DFT results

Task: estimate the RPBE//rev-vdW-DF2 result for the reaction Mo(CH2CHCH2)Cp(CO)2* → MoCp(CO)2* + CH2CHCH2* on Mo(110) precovered with 1.7 CH2CHCH2 per nm² (1.75 nm² of surface per periodic cell).
Answer: E_TS relative to the gas-phase reactant -1.67 eV